Simulation summary

| crystal | space group | case | functional | remark | formation energy [eV] |
|---|---|---|---|---|---|
| Sr₂Au | I4/mcm, tetragonal | neutral Sr on the Au site (Sr(Au)), supercell of 24 atoms, under gold-rich conditions | PET-OMat-S (machine-learned potential) | - | 3.47 |
| Ti₃Ni₄As₄ | I4̄2m, tetragonal | neutral He interstitial defect (Heᵢ), 33-atom cell, μi = μi(pure element) | DFT (PBEsol) | - | 0.88 |
| ordered InAs₀.₃₇₅Sb₀.₆₂₅ | R3m, rhombohedral | neutral vacant Sb site (Vac(Sb)) (site 4 of 5), 48-atom cell, μi = μi(pure element) | DFT (r2SCAN) | doubtful | 2.42 |
| ordered Hf₀.₅Zr₀.₂₅Ti₀.₂₅S₂ | P3m1, trigonal | neutral vacant Hf site (Vac(Hf)) (site 1 of 2), 36-atom cell, μi = μi(pure element) | r²SCAN+D3(BJ)-ATM | - | 7.99 |
| ordered Cd₀.₅Hg₀.₅Se | I4̄2d, tetragonal | neutral vacant Hg site (Vac(Hg)), 32-atom cell, μi = μi(pure element) | r²SCAN+SOC | doubtful: it includes the strain energy of another functional's geometry | 2.50 |
| Ge₃Si₂C | P3m1, trigonal | neutral vacant C site (Vac(C)), 24-atom cell, μi = μi(pure element) | DFT (r2SCAN) | - | -1.71 |
| Ga₄Al₄N₇P | Cm, monoclinic | neutral vacant Ga site (Vac(Ga)) (site 2 of 4), 32-atom cell, μi = μi(pure element) | DFT (r2SCAN) | - | 5.85 |
| Sr₄MoAlO₈ | Cmmm, orthorhombic | neutral vacant O site (Vac(O)) (next to 1 Al), 28-atom cell, μi = μi(pure element) | DFT (r2SCAN) | - | 4.98 |
| Be₁₂W | I4/mmm, tetragonal | neutral H interstitial defect (Hᵢ), supercell of 52 atoms, under tungsten-rich conditions | DFT (r2SCAN) | - | 1.08 |
| ordered In₀.₂₅Ga₀.₅Al₀.₂₅Se | P3m1, trigonal | neutral Al on the Se site (Al(Se)) (site 3 of 8), 48-atom cell, μi = μi(pure element) | r²SCAN+D3(BJ) | - | 3.73 |
| Nb₄WSe₁₀ | Cm, monoclinic | neutral vacant Se site (Vac(Se)) (site 6 of 10), 45-atom cell, μi = μi(pure element) | DFT (r2SCAN) | doubtful: it includes the strain energy of another functional's geometry | 2.25 |
| HfTi₅Ga₆ | Immm, orthorhombic | neutral Hf on the Ga site (Hf(Ga)) (next to 4 Ga, 2 Hf and 6 Ti), 36-atom cell, μi = μi(pure element) | BEEF-vdW | doubtful: it includes the strain energy of another functional's geometry | 1.66 |
| LaPd₆Bi | P4/mmm, tetragonal | neutral vacant Pd site (Vac(Pd)) (next to 4 La and 8 Pd), 32-atom cell, μi = μi(pure element) | DFT (PBEsol) | - | 1.34 |
| BaMg2AgSi | I4mm | neutral Ag vacancy, 25-atom cell, from the pure elements | hybrid DFT (HSE06) | doubtful: it includes the strain energy of another functional's geometry | 0.98 |
| CsNa₂SbSe₄ | I4̄2m, tetragonal | neutral vacant Cs site (Vac(Cs)), 32-atom cell, μi = μi(pure element) | DFT (r2SCAN) | - | 4.32 |
| HfSeTe | P1, triclinic | neutral vacant Se site (Vac(Se)) (site 1 of 5), 30-atom cell, μi = μi(pure element) | rVV10 | doubtful: it relaxed to a cell whose proportions differ from the given one's by over 8% | 3.63 |
| Mo6SnSe8 | R-3 | neutral Mo vacancy, 30-atom cell, from the pure elements | OFR2 | doubtful: it includes the strain energy of another functional's geometry | 2.17 |
| ScNbPt₂Sn₂ | Pmn2₁, orthorhombic | neutral interstitial Sc (Scᵢ), 24-atom cell, μi = μi(pure element) | DFT (r2SCAN) | - | -0.12 |
| CsAlTe₃ | P2₁/c, monoclinic | neutral Te on the Al site (Te(Al)), 40-atom cell, μi = μi(pure element) | DFT (r2SCAN) | doubtful: it includes the strain energy of another functional's geometry | 3.32 |
| Y₄PtAu₃ | Pmm2, orthorhombic | neutral vacant Pt site (Vac(Pt)), 32-atom cell, μi = μi(pure element) | PET-OMat-S (machine-learned potential) | - | 2.69 |
| La2CrIr3P4 | P-4m2 | neutral La vacancy, 30-atom cell, from the pure elements | hybrid DFT (HSE06) | not the ground state; doubtful: it includes the strain energy of another functional's geometry | 5.53 |
| Y₈PSe₄S₃ | R3̄m, rhombohedral | neutral vacant Y site (Vac(Y)) (next to 3 S and 3 Se), 32-atom cell, μi = μi(pure element) | hybrid DFT (HSE06) | doubtful: it includes the strain energy of another functional's geometry | 1.05 |
| Pb₅CdSe₃Te₃ | P1, triclinic | neutral vacant Pb site (Vac(Pb)) (next to 1 Se and 5 Te), 24-atom cell, μi = μi(pure element) | hybrid DFT (HSE06) | doubtful: it includes the strain energy of another functional's geometry | 2.13 |
| AuAl | P4/nmm | neutral Au vacancy, 32-atom cell, Al-rich | DFT (PBEsol) | - | 0.52 |
| Ca₄Mg₃ | R3̄, rhombohedral | neutral vacant Ca site (Vac(Ca)) (next to 2 Ca and 6 Mg), supercell of 28 atoms, under calcium-rich conditions | DFT (r2SCAN) | - | 0.84 |
| Nb₆Mn₅Ru | Immm, orthorhombic | neutral vacant Nb site (Vac(Nb)) (next to 7 Mn, 6 Nb and 1 Ru), 24-atom cell, μi = μi(pure element) | DFT (PBEsol) | - | 3.44 |
| Zr₂TaS₆ | - | neutral vacant S site (Vac(S)) (next to 2 Ta and 1 Zr) in a sheet, 27-atom cell, μi = μi(pure element) | mBEEF | doubtful: it includes the strain energy of another functional's geometry | 2.05 |
| LaPd₆Cu₆ | C2/m, monoclinic | neutral vacant Pd site (Vac(Pd)) (site 1 of 3), 26-atom cell, μi = μi(pure element) | DFT (r2SCAN) | - | 1.37 |
| Rb₅H₃Cl₂ | C2/m, monoclinic | neutral vacant Rb site (Vac(Rb)) (12-fold site), 30-atom cell, μi = μi(pure element) | DFT (r2SCAN) | - | 3.14 |
| ordered Mg₀.₂Zn₀.₈ | C2/m, monoclinic | neutral vacant Mg site (Vac(Mg)), supercell of 30 atoms, under zinc-rich conditions | DFT (PBEsol) | doubtful | 0.76 |
| ordered PtS₀.₂₅Se₁.₂₅Te₀.₅ | P1, triclinic | neutral Se on the Pt site (Se(Pt)) (site 4 of 4), 24-atom cell, μi = μi(pure element) | rVV10 | - | 1.54 |
| ordered Zr₃In₀.₅Al₀.₅ | Pm3̄, cubic | neutral vacant In site (Vac(In)), 32-atom cell, μi = μi(pure element) | hybrid DFT (HSE06) | doubtful: it includes the strain energy of another functional's geometry | 3.83 |